At the vdW-DF-C09 level, SiSn (space group F-43m) shows a G_VRH of 34.89 GPa, a polycrystalline Young's modulus (Hill) of 86.44 GPa, an elastic constant C44 of 44.20 GPa, an aggregate shear-wave velocity VS of 2.813 km/s and an elastic Debye temperature θD of 307.1 K. According to PET-OMat-S (machine-learned potential), Mo1 Rh2 W1 (space group No. 123) has a G_VRH of 140.9 GPa, a polycrystalline Young's modulus (Hill) of 360.2 GPa, an elastic constant C11 of 538.8 GPa, an elastic constant C12 of 95.34 GPa, an elastic constant C13 of 179.6 GPa and an elastic constant C33 of 444.6 GPa. At the PET-OMat-S (machine-learned potential) level, Ag2AlInSe4 (space group Pm) (1 + 1 superlattice) shows a G_VRH of 13.14 GPa, a polycrystalline Young's modulus (Hill) of 35.64 GPa, a highest Γ-point phonon frequency of the simulation cell of 390.6 cm^-1, a Poisson's ratio νH in the Hill approximation of 0.356, an isotropic aggregate VP of 3.405 km/s and an aggregate shear-wave velocity VS of 1.610 km/s. According to PET-OMAD-S (machine-learned potential), Al2 As1 Sb1 (space group No. 164) (2 + 2 superlattice) has a G_VRH of 27.84 GPa, a polycrystalline Young's modulus (Hill) of 73.89 GPa, a Poisson's ratio νH in the Hill approximation of 0.327, an isotropic aggregate VP of 4.612 km/s, an aggregate shear-wave velocity VS of 2.339 km/s and an elastic Debye temperature θD of 285.5 K.